First-principles data

AuPd/Al2O3 | r2SCAN (remark: a learned potential made the glass; this method failed a lab check: effective work function on HfO₂) | metal gate effective work function 5.11 eV